According to r²SCAN+rVV10, the (110) surface of PbZrF6 in Cmme (15.6 Å film) has a calculated electronic band gap of 5.72 eV.